Computed values

Q: What does r2SCAN+DMFT at 600 K with a fixed double counting, paramagnetic give for tetragonal FeThC in P42/mmc, no. 131 (double counting: fixed, bands: r2scan, kelvin: 600)?
A: The Eg (DMFT, paramagnetic) is 0.0 eV, the largest persistent on-site moment along one axis in the paramagnetic DMFT solution is 0.69 μ_B and the largest instantaneous local magnetic moment along one axis from DMFT is 1.84 μ_B.

Task: estimate the PET-MAD, harmonic, on a structure that the potential relaxed and DFT didn't result for Ba3Zn3N4 in C2.
Answer: wavenumber of the lowest-lying q = 0 optical phonon computed with an ML potential (negative for an unstable mode) 72 cm⁻¹, ML-potential frequency of the top Gamma-point phonon excluding the LO shift 680 cm⁻¹, MLIP-predicted frequency of the softest cell-doubling mode (negative for an unstable mode) 35 cm⁻¹, frequency of the most unstable phonon mode with a machine-learned interatomic potential (negative, or 0 if all modes are stable) 0 cm⁻¹, maximum phonon frequency (machine-learning potential) 707 cm⁻¹ and ⟨ωph⟩ (ML potential) 245 cm⁻¹

Task: estimate the r2SCAN result for Fe2Co3Sn in C2/m.
Answer: compression modulus 163 GPa

Q: What does r2SCAN give for triclinic MoCu5O4 in P-1, no. 2?
A: The volumetric mass density is 5.92 g/cc, the decomposition energy (negative if stable) is 155 meV atom⁻¹, the cohesive energy is 4.48 eV/atom and the density of states at the Fermi level is 0.13 per eV per atom.

Q: What does r2SCAN give for tetragonal Ta2CrO7 in I-4m2, no. 119 (remark: the magnetic order is undecided)?
A: The maximum local moment m_max is 1.89 μ_B, the magnetization is 0.18 T, the abs(P(EF)) is 100 % and the energy gain of the FM state over the most stable alternative spin configuration is 0.0 meV per magnetic atom.

Q: What does r2SCAN give for B1 lanthanum monoarsenide?
A: The E_form is -1.84 eV/atom.
Experimentally, LaAs (Fm-3m) has a formation enthalpy of -73 kcal/mol (NaCl structure).

Q: What does r2SCAN+rVV10 give for orthorhombic MgB4O7 (magnesium tetraborate) in Ama2, no. 40?
A: The net magnetic moment μ is 0.00 μB per atom.

Task: estimate the r2SCAN+U result for BaSrTiF6 in P21.
Answer: mean atomic volume 16.3 Å^3/atom

Task: estimate the r2SCAN result for monoclinic IrCa3O5 in C2/c, no. 15.
Answer: E_form -2.42 eV/atom

Q: What does r2SCAN give for hexagonal Pt5Sr3Ba in P-62m, no. 189?
A: The mean atomic volume is 24.8 Å^3/atom.

Task: estimate the r2SCAN result for monoclinic CuPdMo2 in P21, no. 4.
Answer: volumetric mass density 10.38 g/cc, decomposition energy (negative if stable) 24 meV atom⁻¹, cohesive energy 4.85 eV/atom and density of states at the Fermi level 0.50 per eV per atom

Q: What does r2SCANh give for Cs2BiCu3S4 in C2/m?
A: The net magnetic moment μ is 0.00 μB per atom.

Q: What does r2SCAN give for orthorhombic Cr3Sc2Ge4 in Pnma, no. 62?
A: The volumetric mass density is 6.01 g/cc, the decomposition energy (negative if stable) is -22 meV atom⁻¹, the cohesive energy is 4.24 eV/atom and the density of states at the Fermi level is 0.41 per eV per atom.

Q: What does r2SCAN+U+rVV10 give for orthorhombic WCrF7 in C2221, no. 20?
A: The maximum local moment m_max is 2.37 μ_B, the magnetization is 0.00 T and the energy gain of the FM state over the most stable alternative spin configuration is -20 meV per magnetic atom.

Task: estimate the r2SCAN result for monoclinic ZnPdIrRuNiY in P21/c, no. 14.
Answer: volumetric mass density 10.79 g/cc, decomposition energy (negative if stable) 85 meV atom⁻¹, cohesive energy 5.09 eV/atom and density of states at the Fermi level 0.68 per eV per atom

Task: estimate the r2SCAN+rVV10 result for P4S10 in R3c.
Answer: E_form -0.19 eV/atom
When P4S10 (P-1) is measured, the formation enthalpy is -309.2 kJ/mol (298 K).

Q: What does HSE06 give for B8 beryllium selenide?
A: The calculated energy band gap is 1.07 eV.
As measured, BeSe (adamantine, F-43m) has a band gap of 4.3 eV (300 K).

Q: What does r2SCAN+rVV10 give for a (100)-oriented surface of orthorhombic GaInGe2Te in Imma, no. 74?
A: The specific surface energy is 0.78 J m⁻².

Task: estimate the r2SCAN result for Hf2Nb2Mn6GaAl in R3m.
Answer: net magnetic moment μ 0.01 μB per atom

Task: estimate the HSE06 result for trigonal Sn2ZrO6 in P-31m, no. 162.
Answer: calculated direct band gap 5.02 eV

Q: What does diffusion Monte Carlo on cohesion (with LDA's fixed nodes, against r2SCAN) give for orthorhombic BeBaNa2I6 in Cmc21, no. 36?
A: The ΔE_coh (DMC − DFT) is 0.05 eV/atom.

Q: What does r2SCAN+rVV10 give for triclinic Au3SeF in P1, no. 1?
A: The mean atomic volume is 19.0 Å^3/atom.

Q: What does r2SCAN+U give for tetragonal RhScNiO5 in I4/mmm, no. 139?
A: The E_form is -1.58 eV/atom.

Q: What does r2SCAN give for ScNi5 in P6/mmm?
A: The shear modulus μ is 86 GPa and the tensile modulus is 221 GPa.

Task: estimate the r2SCAN+rVV10 result for CuNi4Se5 in R3m.
Answer: net magnetic moment μ 0.02 μB per atom

Task: estimate the r2SCAN result for orthorhombic Pd3S in Cmcm, no. 63.
Answer: shear modulus μ 42 GPa and tensile modulus 114 GPa

Q: What does r2SCAN+rVV10 give for monoclinic InBiS2 in P21/m, no. 11?
A: The volumetric mass density is 6.24 g/cc, the decomposition energy (negative if stable) is 26 meV atom⁻¹, the cohesive energy is 3.37 eV/atom and the density of states at the Fermi level is 0.13 per eV per atom.

Q: What does r2SCAN give for hexagonal Pt3Ir3Zr2 in P63/mmc, no. 194?
A: The net magnetic moment μ is 0.00 μB per atom.

Q: What does r2SCAN give for D8m Cr5Si3?
A: The compression modulus is 139 GPa.

Task: estimate the r2SCAN result for TcAg2Zn in P4/nmm.
Answer: mean atomic volume 15.7 Å^3/atom

Task: estimate the r2SCAN+rVV10 result for NH4CdCl3-type strontium hafnium selenide.
Answer: E_form -1.88 eV/atom

Task: estimate the r2SCAN result for tetragonal MoLu2O5 in P4/m, no. 83.
Answer: compression modulus 171 GPa